First-principles data

Ca2SeSO6 (#31) (+1.2% biaxial strain in the (001) plane) was studied in PBE, where its lattice constant a equals 8.551 Å, its lattice constant b equals 6.735 Å, its lattice constant c equals 5.135 Å, its density equals 3.225 g/cm³, its mean distance to the nearest neighbour equals 1.784 Å and its shortest distance from Se to its first shell of neighbours equals 1.721 Å.